Simulation summary

Formula & Symmetry & Case & Method & Remark & Result \\
\hline
orthorhombic CdSeTeZn & No. 24 & - & r²SCAN+D3(BJ)-ATM & - & formation energy from the elements -0.64 eV atom⁻¹ \\
trigonal Br$_{6}$VZr & No. 162 & at 1.5 gigapascals & LDA+U & - & net magnetic moment μ 0.00 μ_B/atom \\
rhombohedral Hg$_{5}$SSe$_{4}$ & No. 160 & - & rMS-RPBEl & - & V/N 29.5 Å^3/atom \\
monoclinic LiNaSe$_{4}$SnZn & No. 7 & - & PET-OMat-S (machine-learned potential) & without LO-TO splitting & highest optical phonon frequency at Γ 316 cm⁻¹ \\